Simulation summary

Mo(CH2CHCH2)4* → Mo(CH2CHCH2)3* + CH2CHCH2* on NH-precovered Mo(110) (9.1 NH/nm²), surface cell area 1.75 nm² by r²SCAN+rVV10//rev-vdW-DF2 (remark: the same calculation in rev-vdW-DF2 missed its lab check on clean surfaces' barriers; the layer has a lower arrangement that the search missed; any barrier to entering the layer is left out) → energy of the transition state relative to the gas-phase reactant -1.41 eV
amorphous Ga-Zn oxide (Ga:Zn = 5:1), O atom (neighbours Ga at 1.91 Å (which has 4 O), Ga at 1.93 Å (4 O), Ga at 2.00 Å (4 O); 2.1 Å from the defect) at an O vacancy (charge +2; the missing O was bonded to 3 Ga; nearest metals Ga at 1.9 Å, Ga at 2.8 Å, Ga at 2.9 Å, Ga at 3.1 Å and Ga at 3.6 Å), 1 eV broadening, energy scale calibrated to ZnO's measured peak by LAK with a full core hole on r²SCAN geometries (remark: such values missed their lab check; a learned potential made the glass; includes a lasting rearrangement of the glass) → onset of the O K-edge absorption (where the cross-section reaches 0.25 Mb) 532.44 eV, centroid of the O K-edge absorption (over 528 to 548 eV) 538.40 eV, peak energy of the O K-edge absorption (1st of 2 peaks) 533.6 eV, peak energy of the O K-edge absorption (2nd of 2 peaks) 542.0 eV
amorphous In-Ga-Zn oxide (In:Ga:Zn = 3:2:1), O atom (neighbours Ga at 1.88 Å (which has 4 O), Ga at 2.02 Å (5 O), In at 2.29 Å (5 O), In at 2.39 Å (6 O)), defect-free, quenched sample 4, 1 eV broadening, energy scale calibrated to ZnO's measured peak by LAK with a full core hole on r²SCAN geometries (remark: not checked against measurements; a learned potential made the glass) → peak cross-section of the O K-edge absorption (1st of 4 peaks) 1.15 Mb, peak cross-section of the O K-edge absorption (2nd of 4 peaks) 0.85 Mb, peak cross-section of the O K-edge absorption (3rd of 4 peaks) 0.69 Mb, peak cross-section of the O K-edge absorption (4th of 4 peaks) 0.54 Mb
tetragonal strontium titanate in I4/mcm, #140, titanium-site nickel, charge 0, atom: Sr with 12 O at 2.68 to 2.87 Å and 1 Ni at 3.33 Å, 3.3 Å from the defect by r²SCAN ΔSCF (remark: such values missed their lab check, which had only other elements) → core-level Sr 3d binding-energy shift (relative to the perfect crystal) -0.08 eV, initial-state part of the Sr 3d shift (relative to the perfect crystal) -0.07 eV, final-state (screening) part of the Sr 3d shift (relative to the perfect crystal) -0.01 eV
F/AlN(0001) at θ = 0.75 F per surface Al, surface Al atom (bonded to 3 N; 2.1 Å below the adsorbate-free surface's top heavy atom) beside intact adsorbed GaMe3, 1.00 nm⁻² coverage by HSE06 ΔSCF on r²SCAN+rVV10 geometries (remark: its lab check passed, but had no case like this; the slab has an unscreened polarization field; the slab's own field lowers the top's lines by roughly 0.55 eV against the substrate's; its calibration, in a metal, may not carry over; at best metastable, as a reacted form is lower; a bond of the surface opens) → core-level Al 2p3/2 binding energy (from the vacuum level of the adsorbate-free surface, calibrated to one measured line) 80.84 eV
ordered Hf0.5Zr0.5O2 in Pc, #7, hafnium-site scandium neighboring oxygen-site nitrogen, polar orthorhombic phase, Hf and Zr in alternate (001) planes, charge 0, at a 3-fold site of O, C1 symmetry, atom: the defect's N, with 1 O, 1 Hf, 1 Sc and 2 Zr as neighbours by r2SCAN → single-atom (Einstein) wavenumber (stiffest axis, with all other atoms held) 671 cm-1, single-atom (Einstein) wavenumber (middle axis, with all other atoms held) 558 cm-1, single-atom (Einstein) wavenumber (softest axis, with all other atoms held) 395 cm-1
substitutional fluorine impurity (F_O) in amorphous InGaZnO4 prepared by melt quenching at 270 K/ps by HISS (remark: a learned potential made the glass; not checked against measurements; the sites that gave a value needn't be typical) → standard deviation over sites of the Fermi level, counted upwards from the conduction band minimum, at which the ion takes two electrons and parts into a neutral O vacancy and a distant ion (charge +1) 0.23 eV
gallium nitride (GaN), platinum interstitial defect, charge +3, spin 1/2, about C1 symmetry, nucleus: N with 4 Ga at 1.96 to 2.03 Å and 1 Pt at 2.39 Å, 2.39 Å from the atom with the most spin by r²SCAN on HSE06 geometries (remark: this charge is never the stable one; in a test radical the isotropic part was over 25% off the all-electron value) → isotropic ¹⁴N hyperfine coupling a 45.3 MHz, axial ¹⁴N hyperfine coupling b (A∥ = a + 2b) 11.4 MHz